Simulation summary

alpha-Al2O3 (R-3c), Zn on Al's site next to a vacancy of Al, charge -1, spin 3/2, about C1 symmetry by PBEsol on HSE06 geometries (remark: the ground state is unsure) => N↑ − N↓ summed over all Al atoms -0.01 electrons, N↑ − N↓ summed over all O atoms 2.93 electrons, N↑ − N↓ summed over all Zn atoms 0.08 electrons